{"compound": "ZrTiNi2Ge4", "space_group": "P4mm", "system": "As substituting for Ge (site 1 of 3), 1 in 16", "method": "r²SCAN", "substitution energy [eV]": -0.42}
{"compound": "Sr2ZnTeO6", "space_group": "C2/m, no. 12", "system": "substitutional antimony impurity at the zinc site, 1 in 4", "method": "r²SCAN", "remark": "doubtful", "substitution energy [eV]": 3.54}
{"compound": "Hf3Ti3Al2", "space_group": "Pmmm, no. 47", "system": "substitutional tin impurity at the aluminum site, 1 in 8", "method": "r²SCAN", "substitution energy [eV]": 0.00}
{"compound": "CsCaInBr6", "space_group": "P312, no. 149", "system": "substitutional potassium impurity at the cesium site, 1 in 6", "method": "SG4", "remark": "doubtful: it includes the strain energy of another functional's geometry", "substitution energy [eV]": 0.35}
{"compound": "Cd2SnSe4", "space_group": "I-42m, no. 121", "system": "substitutional bromine impurity at the selenium site, 1 in 20", "method": "HSE", "substitution energy [eV]": 0.37}
{"compound": "Sb4Te3", "space_group": "R-3m", "system": "Ir substituting for Sb (3-fold site), 1 in 16", "method": "r2SCAN+rVV10", "remark": "doubtful: it includes the strain energy of another functional's geometry", "substitution energy [eV]": 0.87}
{"compound": "Hf4PtPd", "space_group": "P4/mmm", "system": "Zn substituting for Pt, 1 in 4", "method": "r²SCAN", "substitution energy [eV]": 1.88}
{"compound": "β-Mn-type Mo3Al2C", "system": "substitutional niobium impurity at the molybdenum site, 1 in 12", "method": "GGA-PBEsol", "substitution energy [eV]": -0.68}
{"compound": "MgLaCuP2", "space_group": "P3m1, no. 156", "system": "substitutional antimony impurity at the magnesium site, 1 in 6", "method": "PBEsol+D3", "remark": "doubtful: it includes the strain energy of another functional's geometry", "substitution energy [eV]": 3.03}
{"compound": "Zr3Fe", "space_group": "P4/mmm, no. 123", "system": "substitutional cobalt impurity at the iron site, 1 in 8", "method": "r²SCAN", "remark": "doubtful", "substitution energy [eV]": -0.65}
{"compound": "SnSi5C6", "space_group": "P-4m2, no. 115", "system": "substitutional bismuth impurity at the tin site, 1 in 4", "method": "PET-OMAD-S (machine-learned potential)", "substitution energy [eV]": 2.23}
{"compound": "TaNbWAl9", "space_group": "Fmm2", "system": "Cd substituting for Al (next to 8 Al, 2 Nb, 1 Ta and 1 W), 1 in 27", "method": "GGA-PBEsol", "substitution energy [eV]": 0.79}